First-principles data

Within PBEsol+SOC, NiPtIrTa [I-4m2] is found to have a density of states within about 0.2 eV of the Fermi level of 0.766 states/eV per atom.
TiTaCo2Si2 [Amm2] (-3.6% biaxial strain in the (010) plane, other dimensions held) was studied in r2SCAN+SOC, where its density of states within about 0.2 eV of the Fermi level equals 0.645 states/eV per atom, its energy relative to the unstrained cell equals 46.97 meV/atom and its mean in-plane stress, positive in tension equals -17.52 GPa.
AgHfSc$_{4}$ [P4/mmm] was studied in HSE06, where its density of states within about 0.2 eV of the Fermi level equals 0.864 states/eV per atom.
RuNiCuAl3 [P4mm] was studied in rev-vdW-DF2, where its density of states within about 0.2 eV of the Fermi level equals 0.378 states/eV per atom.
In$_{3}$NAsSb [P3m1] was studied in HSE12, where its density of states within about 0.2 eV of the Fermi level equals 0.133 states/eV per atom.
Within BEEF-vdW, MoNi4 [R-3m] (remark: doubtful) is found to have a density of states within about 0.2 eV of the Fermi level of 1.634 states/eV per atom.
Cu$_{2}$P [Fm-3m] was studied in optB88-vdW, where its density of states within about 0.2 eV of the Fermi level equals 0.409 states/eV per atom and its mean Fermi velocity equals 7.559 10⁵ m/s.
Within r2SCAN, rock-salt InSe (+0.75% biaxial strain in the (001) plane) is found to have a density of states within about 0.2 eV of the Fermi level of 0.478 states/eV per atom and a mean Fermi velocity of 8.479 10⁵ m/s.
Within HSE06, AlAu$_{4}$Mg$_{3}$ [P4/mmm] is found to have a density of states within about 0.2 eV of the Fermi level of 0.258 states/eV per atom.
Heusler Co$_{2}$FeGe [Fm-3m] (+1.6% uniaxial strain along [111]) was studied in HISS, where its density of states within about 0.2 eV of the Fermi level equals 0.121 states/eV per atom, its spin polarisation near the Fermi level equals 78.81 %, its largest spin moment on one atom equals 3.363 μB, its energy relative to the unstrained cell equals 2.953 meV/atom and its uniaxial stress, positive in tension equals 5.013 GPa.
V$_{3}$NbTa [Cm] was studied in optB86b-vdW, where its density of states within about 0.2 eV of the Fermi level equals 1.547 states/eV per atom.
PdNiNb [I4mm] was studied in AM05, where its density of states within about 0.2 eV of the Fermi level equals 0.677 states/eV per atom and its mean Fermi velocity equals 3.170 10⁵ m/s.
AgCuMo$_{5}$Ti [Pmm2] was studied in HSE06, where its density of states within about 0.2 eV of the Fermi level equals 0.820 states/eV per atom.
Within vdW-DF-C09, Cu$_{2}$LaMgP$_{2}$ [P-3m1] is found to have a density of states within about 0.2 eV of the Fermi level of 0.268 states/eV per atom.
Within LDA, SnTe [P3m1] is found to have a density of states within about 0.2 eV of the Fermi level of 0.223 states/eV per atom and a mean Fermi velocity of 7.624 10⁵ m/s.
Within r2SCAN, SrRhGe3 [I4mm] is found to have a density of states within about 0.2 eV of the Fermi level of 0.341 states/eV per atom, a Drude plasma energy (mean over directions) of 4.189 eV, a Drude plasma energy (in the basal plane) of 3.933 eV, a Drude plasma energy (along c) of 4.661 eV, a resistivity times mean free path, ρλ (mean over directions) of 18.87 10⁻¹⁶ Ω m² and a resistivity times mean free path, ρλ (in the basal plane) of 21.94 10⁻¹⁶ Ω m².
Sn$_{2}$Ag$_{2}$Ni [P-6m2] was studied in PBEsol, where its density of states within about 0.2 eV of the Fermi level equals 0.372 states/eV per atom, its shear modulus (Hill average) equals 38.90 GPa, its Young's modulus (Hill average) equals 103.6 GPa, its elastic constant C11 equals 156.5 GPa, its elastic constant C12 equals 84.78 GPa and its elastic constant C13 equals 65.61 GPa.
Within PBEsol, Zr$_{2}$Ta$_{4}$C$_{3}$ [P3m1] is found to have a density of states within about 0.2 eV of the Fermi level of 0.720 states/eV per atom.
PbSi$_{3}$C$_{6}$ [Cm] (at 10 GPa) was studied in v2-sregTM, where its density of states within about 0.2 eV of the Fermi level equals 0.164 states/eV per atom.
Within HSEsol, ScGe$_{2}$ [Cmcm] is found to have a density of states within about 0.2 eV of the Fermi level of 0.320 states/eV per atom.
Within HISS+SOC, CuZr$_{4}$Hf [P4/mmm] is found to have a density of states within about 0.2 eV of the Fermi level of 0.806 states/eV per atom.
Within MGGAC, MoCaAsO$_{6}$ [P312] (on the lattice of BaMoAsO6) is found to have a density of states within about 0.2 eV of the Fermi level of 0.321 states/eV per atom.
Within HISS, Ir$_{6}$RuHf [P4/mmm] is found to have a density of states within about 0.2 eV of the Fermi level of 0.534 states/eV per atom.
Within LDA, CrB$_{4}$ [Immm] is found to have a density of states within about 0.2 eV of the Fermi level of 0.111 states/eV per atom.
Y2AuAg3 [P4mm] was studied in PBEsol+SOC, where its density of states within about 0.2 eV of the Fermi level equals 0.396 states/eV per atom.
Pt$_{3}$La [Pm-3m] (on the lattice of LaSn3) was studied in WC, where its density of states within about 0.2 eV of the Fermi level equals 0.929 states/eV per atom.
ReTiSeTe$_{3}$ [P3m1] was studied in LDA, where its density of states within about 0.2 eV of the Fermi level equals 0.728 states/eV per atom.
Within LDA, SnSe$_{2}$ [R-3m] (remark: doubtful: it relaxed to a cell whose proportions differ from the given one's by over 8%) is found to have a density of states within about 0.2 eV of the Fermi level of 0.274 states/eV per atom and a mean Fermi velocity of 3.484 10⁵ m/s.
PtWHfS$_{6}$ [P3m1] was studied in LDA, where its density of states within about 0.2 eV of the Fermi level equals 0.193 states/eV per atom.
Within SOGGA11, CuNiCaSi$_{2}$ [I-4m2] is found to have a density of states within about 0.2 eV of the Fermi level of 0.553 states/eV per atom.
Zr$_{3}$Sn [I4/mmm] was studied in HISS, where its density of states within about 0.2 eV of the Fermi level equals 0.619 states/eV per atom and its mean Fermi velocity equals 4.401 10⁵ m/s.
BiAgSr [I4$_{1}$md] was studied in rVV10, where its density of states within about 0.2 eV of the Fermi level equals 0.324 states/eV per atom.